Calculations on NaS₂ [I4̄2d, #122] with r2SCAN+rVV10 yield an E_form of -0.72 eV atom⁻¹. Experiment gives it a formation enthalpy of -0.71 eV/atom (298.15 K).
With r²SCAN, we obtain for the (110) surface of Lu3HfPt4Sn4 [P-43m] a surface energy σ of 1.43 J/m^2.
Calculations on CoO(OH) [Pnma] with r2SCAN+rVV10 yield a magnetic moment of 0.00 μ_B/atom.
With r2SCAN+rVV10, with independent particles, we obtain for In₄Sb₃P [Pmm2, #25] an extinction coefficient k of the film at 193 nm of 2.17 and a 193 nm refractive index (RI) of the film of 0.87.